{"formula": "atomic I adsorbed on Si-terminated CoSi2(111) precovered with 0.7 iPr-dad per nm²", "case": "1.49 nm² cell, iPr-dad: 1,4-diisopropyl-1,4-diazabutadiene", "xc": "rev-vdW-DF2", "remark": "this method missed its lab check on clean surfaces", "adsorption energy E_ads (negative = bound) [eV]": -2.59}
{"formula": "gas-phase conversion of SiH3N(CH3)2 to SiH3SCH3 via protonolysis by CH3SH with release of HN(CH3)2", "xc": "CCSD(T)//ωB97X-D3(BJ)", "remark": "the same calculation in ωB97M-V missed its lab check on activation energies; part of the path wasn't followed, so the barrier may be higher", "298 K activation enthalpy for the singlet channel measured from the separated-reactant asymptote [kJ/mol]": 63.2}